Computed values

Compound & Space group & System & Method & Result \\
\hline
InSb & Pmna & -3% uniaxial strain parallel to [001] & DFT (r2SCAN) & longest Sb–X distance (X = first-shell neighbor) 3.176 angstrom; mean transverse normal strain 0.870 % \\
Bi$_{3}$SbS$_{3}$ & P2$_{1}$/m & biaxially strained by -1% in the (100) plane & DFT (r2SCAN) & longest Sb–X distance (X = first-shell neighbor) 3.365 angstrom; lattice strain perpendicular to the (100) planes 0.802 % \\
InGa3P2Sb2 & Cmm2 & -1.5% uniaxial strain along [100] & DFT (r2SCAN) & longest Sb–X distance (X = first-shell neighbor) 2.730 angstrom; mean transverse normal strain 0.346 % \\
Y$_{4}$BiSb$_{3}$ & Cmmm & - & DFT (r2SCAN) & longest Sb–X distance (X = first-shell neighbor) 3.120 angstrom \\
InAl$_{5}$Sb$_{6}$ & Pm & biaxially strained by -0.5% in the (001) plane & DFT (PBEsol) & longest Sb–X distance (X = first-shell neighbor) 2.802 angstrom; lattice strain perpendicular to the (001) planes 0.280 % \\
SbAlCl$_{6}$ & C2/m & biaxially strained by -0.5% in the (010) plane & HSE06+D3 & longest Sb–X distance (X = first-shell neighbor) 2.317 angstrom; lattice strain perpendicular to the (010) planes 0.917 % \\
In$_{4}$NSb$_{3}$ & I222 & under 2 GPa pressure & DFT (PBEsol) & longest Sb–X distance (X = first-shell neighbor) 3.266 angstrom; ΔV/V -3.333 % \\
Y$_{6}$AsBi$_{3}$Sb$_{2}$ & C2 & +3% uniaxial strain parallel to [100] & DFT (r2SCAN) & longest Sb–X distance (X = first-shell neighbor) 3.163 angstrom; mean transverse normal strain -0.799 % \\
ordered In$_{0.2}$Ga$_{0.8}$P$_{0.8}$Sb$_{0.2}$ & Imm2 & biaxially strained by +2% in the (001) plane & hybrid DFT (HSE06) & longest Sb–X distance (X = first-shell neighbor) 2.728 angstrom; lattice strain perpendicular to the (001) planes -1.854 % \\
In2BiSb & P21/m & +1.5% biaxial strain in the (100) plane & DFT (PBEsol) & longest Sb–X distance (X = first-shell neighbor) 3.047 angstrom; lattice strain perpendicular to the (100) planes -2.603 % \\
InGa$_{2}$P$_{2}$Sb & Imm2 & biaxially strained by +1.5% in the (010) plane & DFT (r2SCAN) & longest Sb–X distance (X = first-shell neighbor) 2.773 angstrom; lattice strain perpendicular to the (010) planes -0.776 % \\
In3Al2PSb4 & C2 & +1.5% biaxial strain in the (001) plane & hybrid DFT (HSE06) & longest Sb–X distance (X = first-shell neighbor) 2.853 angstrom; lattice strain perpendicular to the (001) planes -1.185 % \\